Computed values

bare Ru(0001) versus hydroxylated monoclinic ZrO2(-111), with 4.5 bridging OH per nm², initial uptake of bis(ethylcyclopentadienyl)ruthenium after the inhibitor (dimethylamino)trimethylsilane (100 Pa; a full layer wherever it stays), precursor at 10 Pa by transition-state theory on rev-vdW-DF2//r2SCAN+rVV10 (no better than guessing on published processes) (remark: this method missed its lab check on sticking probabilities; first steps on ideal surfaces, not a film's selectivity; this approach missed its lab check on selectivity; uptake on Ru(0001) is rough) → log10 of the uptake rate ratio of Ru(0001) to ZrO2 at 150 °C 64.6